Calculated properties

Crystal, Space group, System, Functional, Remark, Result
AsI6Li2Tl, R-3, -, DFT (PBEsol), -, calculated smallest direct gap 1.856 eV
Al2FeIr2MnNb2, P-4m2, +1.5% isotropic strain within the (001) plane, DFT (PBEsol), -, volume 14.1 Å³ per atom
Fe5Hf4Nb, P4/mmm, ISPIN = 1, BLYP, doubtful: it includes the strain energy of another functional's geometry, energy relative to the ferromagnetic start 23.12 meV per Fe atom
Mg3SSeTe, Imm2, -, MACE-MPA-0 (machine-learned potential), -, bulk modulus 47 GPa
CdCrIO6, P-31c, ferromagnetic, r2SCAN meta-GGA, doubtful, formation energy -1.27 eV per atom
delafossite AlCuO2, R-3m, "+3% strain along [1-100], no Poisson relaxation", PET-OMAD-S+D3(BJ) (machine-learned potential), -, "energy relative to the unstrained cell 7.947 meV/atom; uniaxial stress, positive in tension 8.432 GPa"
MgO4Zn3, Pm, -1.5% axial strain in the [001] direction, DFT (PBEsol), -, longest distance from O to its first shell of neighbours 1.988 Å; mean transverse strain 0.544 %
Ga4S7Sn, Pc, -1% isotropic strain within the (001) plane, r2SCAN meta-GGA, -, mean electron effective mass 0.44 electron masses
AlGaLaZn2, Imm2, +1% isotropic strain within the (001) plane, v2-sregTM, -, density of states within about 0.2 eV of the Fermi level 0.297 states/eV per atom
CoPd3, R-3m, pressure: 5 GPa, HSE06 hybrid DFT, -, calculated band gap 0.00 eV
CTaZr2, Cmmm, -, DFT (PBEsol), -, volume 17.2 Å³ per atom
La2STe2, R-3m, +1.5% isotropic strain within the (0001) plane, r²SCAN+D3(BJ), -, calculated band gap 1.41 eV